Computed values

Task: estimate the PBEsol on HSE06 geometries result for Hf on the Al site complexed with Sc on the Al site in aluminum nitride (AlN) (charge -1, spin 1, about Cs symmetry, nucleus: N with 3 Al at 1.86 to 1.87 Å, 1 Sc at 2.13 Å and 1 Hf at 2.79 Å, 2.79 Å from the atom with the most spin).
Answer: isotropic ¹⁴N hfcc 0.69 MHz, ¹⁴N anisotropic hyperfine constant b (A∥ = a + 2b) -0.50 MHz, e²Qq/h (¹⁴N) -1.14 MHz and N↑ − N↓ in the atom's Voronoi cell 0.070 electrons

Q: What does r2SCAN on HSE06 geometries give for Al on the Si site complexed with Mg on the Si site in β-silicon nitride (charge 0, spin 1/2, about C1 symmetry, nucleus: N with 2 Si at 1.63 to 1.66 Å and 1 Mg at 1.92 Å, 3.07 Å from the atom with the most spin) (remark: in a test radical the isotropic part was over 25% off the all-electron value)?
A: The isotropic ¹⁴N hfcc is 3.83 MHz and the ¹⁴N anisotropic hyperfine constant b (A∥ = a + 2b) is 2.28 MHz.

Task: estimate the PBEsol on HSE06 geometries result for Mg on the B site complexed with Mg on the B site in boron nitride (BN) (space group F-43m) (charge -1, spin 1/2, about C2v symmetry, nucleus: N with 2 B at 1.46 Å and 2 Mg at 1.86 Å, with the most spin).
Answer: isotropic ¹⁴N hfcc 8.74 MHz, ¹⁴N anisotropic hyperfine constant b (A∥ = a + 2b) 20.9 MHz and N↑ − N↓ in the atom's Voronoi cell 0.385 electrons

Task: estimate the PBEsol on HSE06 geometries result for Ru on the Ga site in gallium(III) nitride (GaN) (charge +2, spin 1/2, about Cs symmetry, nucleus: N with 1 Ru at 1.88 Å and 3 Ga at 2.02 to 2.07 Å, 1.88 Å from the atom with the most spin).
Answer: isotropic ¹⁴N hfcc 0.39 MHz, ¹⁴N anisotropic hyperfine constant b (A∥ = a + 2b) 3.44 MHz, e²Qq/h (¹⁴N) 0.97 MHz and N↑ − N↓ in the atom's Voronoi cell 0.066 electrons